DFT results

When a calcium dopant on a silicon site in RhSi (Pnma) is calculated with RPBE on r2SCAN geometries (remark: not checked against measurements), the dissolution energy of Ca with elemental bulk Ca and Si as reference states is 2.67 eV.
We ran r²SCAN on cobalt in an interstitial position in W2N (I41/amd) (remark: not checked against measurements; the host's order may not be its lowest; the ideal crystal is unstable in this method; a lower, disordered structure isn't counted) and found that its heat of solution of Co from bulk cobalt is 3.64 eV.
When a beryllium dopant on a silicon site in CoSi2 (Fm-3m) is calculated with optB86b-vdW on r2SCAN geometries (remark: not checked against measurements), the dissolution energy of Be with elemental bulk Be and Si as reference states is 0.94 eV.
We ran RPBE on rescaled r2SCAN geometries on one S atom captured by the Al monovacancy in AlNi3 (Pm-3m) (S neighboring 12 Ni, incl. Al vacancy formation, μ_S from S2(g), μ_Al from pure Al) (remark: not checked against measurements; run without spin, though r2SCAN would give the crystal moments) and found that its dissolution energy neglecting zero-point vibrations is 1.68 eV and its E_sol incl. r2SCAN ZPE is 1.69 eV.
When an extra Bi atom in amorphous La2O3 (charge +5, Fermi level at mid-gap, mean over cells' lowest sites) is calculated with r2SCAN+rVV10 on r2SCAN geometries (remark: not checked against measurements; a learned potential made the glass; the glass settled further in some cells; charge or spin leaves the guest in some cells), the incorporation energy with respect to bulk Bi is 3.33 eV and the dissolution energy with respect to a free Bi atom is 0.78 eV.
When Cd on W's site in WSi2 (I4/mmm) is calculated with PBEsol on r2SCAN geometries (remark: not checked against measurements; may not be converged with the cell's size), the dissolution energy of Cd with elemental bulk Cd and W as reference states is 4.68 eV.
We ran PBEsol on r2SCAN geometries on interstitial Os in TiB2 (P6/mmm) (remark: not checked against measurements; may not be converged with the cell's size; it pushes an atom of B off its site) and found that its heat of solution of Os from bulk osmium is 11.77 eV.
When Pt on Zr's site in ZrC (Fm-3m) is calculated with PBEsol on r2SCAN geometries (remark: not checked against measurements), the dissolution energy of Pt with elemental bulk Pt and Zr as reference states is 5.01 eV.